Computed values

amorphous Ga2O3, O atom (bonded to 4 Ga at 1.92 to 2.07 Å), defect-free, quenched sample 6 by r²SCAN (remark: such values missed their lab check; a learned potential made the glass) => ¹⁷O quadrupolar coupling constant C_Q 2.48 MHz, asymmetry parameter of the nuclear quadrupole interaction 0.53
bare a-Al2O3 surface, surface Al atom (bonded to 3 O, and to Cl of the adsorbate; 0.3 Å below the adsorbate-free surface's top heavy atom) beside intact adsorbed SiH2Cl2, surface concentration Γ = 0.90 nm⁻² by HSE06 ΔSCF on r2SCAN+rVV10 geometries (remark: its lab check passed, but had no case like this; one small patch, and a learned potential made the glass; its calibration, in a metal, may not carry over; at best metastable, as a reacted form is lower) => EB(Al 2p3/2) (adsorbate-free surface E_vac = 0, calibrated to one experimental line) 79.67 eV
the gas-phase dissociative electron attachment e⁻ + Co(CO)(NO)(thf) → Co(NO)(thf)⁻ (as loosely held pieces) + CO, thf: tetrahydrofuran by PBE0-D3(BJ)//ωB97X-D3(BJ) (remark: not checked against measurements) => reaction threshold energy from thermochemistry at 0 K 1.31 eV
4H-SiC (P63mc) with Ti on 2.78% of the C sites (1.3×10²¹ cm⁻³), periodic array of neutral dopants, site beside 4 Si (quasi-cubic), at the undoped r2SCAN lattice, site symmetry m, no spin-orbit coupling by r²SCAN (remark: not checked against measurements) => calculated mean energy of the third-lowest impurity band in the gap (above the valence band edge) 1.86 eV, calculated bottom of the third-lowest impurity band in the gap (above the valence band edge) 1.66 eV, calculated top of the third-lowest impurity band in the gap (above the valence band edge) 1.97 eV, filling of the third-lowest impurity band in the gap 100 %, share on Ti of the third-lowest impurity band in the gap 48 %, share on Ti's neighbors of the third-lowest impurity band in the gap 23 %
β-Si3N4, P–Mg defect pair (PSi–MgSi), charge 0, spin 1/2, about C1 symmetry, nucleus: N with 2 Si at 1.74 Å and 1 Mg at 2.00 Å, with the most spin by HSE06 => a_iso(¹⁴N) 24.0 MHz, ¹⁴N anisotropic hyperfine constant b (A∥ = a + 2b) 36.0 MHz, quadrupolar coupling constant CQ for nitrogen-14 5.03 MHz, nuclear quadrupole coupling asymmetry η 0.70, spin density integrated over the atom's Voronoi cell 0.747 electrons, s-orbital spin population in the atom's PAW sphere 0.018 electrons
ordered AlSb0.75As0.25 (P-43m), Nb atom occupying an Al lattice site (NbAl), atomically ordered alloy, growth limit most favourable to defect formation, niobium and aluminum chemical potentials of -0.81 and -0.37 eV, respectively, measured from the elements by r2SCAN+rVV10 with HSE06 band edges (remark: the defect may not keep this charge in a larger cell; not checked against measurements) => defect formation energy at the valence band maximum (q = -2) 6.22 eV
reaction Mo(C6H6)2* + O* → Mo(cyclo[CCHCHCHCHCH])(C6H6)* + OH* on Mo(110) precovered with 9.1 O per nm², slab area 1.75 × 10⁻¹⁴ cm² per cell by optB88-vdW//rev-vdW-DF2 (remark: the same calculation in rev-vdW-DF2 missed its lab check on clean surfaces' barriers; the barrier may be far too high, as the path may not begin at the reactant's lowest pose) => activation barrier from reactants adsorbed at infinite separation 1.48 eV
amorphous InGaZnO_x (In/Ga/Zn molar ratio 10/1/1), O atom (bonded to 3 In and 1 Ga; 2.71 Å from the defect) at an O vacancy holding two H (charge 0; as two H on metals; the missing O was bonded to 3 In and 1 Ga; nearest metals Ga at 1.8 Å, In at 2.3 Å, In at 2.4 Å, In at 2.5 Å and In at 3.6 Å) by r²SCAN (remark: such values missed their lab check; a learned potential made the glass; includes a lasting rearrangement of the glass) => ¹⁷O quadrupolar coupling constant C_Q -2.71 MHz, asymmetry parameter of the nuclear quadrupole interaction 0.14
slab of Pca2_1 Hf0.5Zr0.5O2(111) in contact on both sides with the (111) surface of short-circuited platinum electrodes, 6 cation planes thick, ordered alloy, fcc Pt strained to fit the film, abrupt single-domain model, polarization counted from cubic fluorite, with La in place of all the outermost cations and 1/2 O removed for each outermost cation at its top interface, polarized toward the top interface, at the interface that the polarization points away from by r2SCAN+rVV10 (remark: not checked against measurements; an electrode reconstructed) => areal density of O(film)–Pt(electrode) contacts 6.6 per nm², minimum distance between O in the film and Pt in the electrode 2.01 angstrom, average O(film)–Pt(electrode) contact distance 2.09 angstrom, areal density of Hf(film)–Pt(electrode) contacts 15.5 per nm², minimum distance between Hf in the film and Pt in the electrode 3.04 angstrom, average Hf(film)–Pt(electrode) contact distance 3.49 angstrom
zinc-blende InP (F-43m), vacancy–P defect pair (VIn–PIn), charge -1, Cs symmetry, local vibrational mode: the 6th highest of 10 found about its light atoms, mostly of atoms other than the defect's P, in a phonon gap by r²SCAN (remark: further local modes may be missing) => kinetic energy distribution (KED) fraction of the mode for P at 2.29 Å from the defect P (lower-share atom of 2) 0.05
the reaction Ru(chd)(CO)3* → Ru(chd)(CO)2* + CO* on Ru(10-15) precovered with 1.2 chd per nm², 1.69 nm² cell, chd: 1,3-cyclohexadiene by rev-vdW-DF2 (remark: this method missed its lab check on clean surfaces' barriers; an adsorbed state may be short-lived) => activation energy from the adsorbed reactant 0.08 eV
Sb-doped Si3Ge (P-4m2, 1.04% of Si sites substituted, 3.8×10²⁰ cm⁻³), ordered alloy, periodic neutral dopants, site beside 2 Si and 2 Ge, undoped r2SCAN lattice, site symmetry mm2, no SOC by LAK on r2SCAN geometries (remark: the same calculation in HSE06 missed its lab check; another form is close in energy, and other methods may prefer it) => calculated Δ(EC − EV) on doping for the host-like band edges -0.018 eV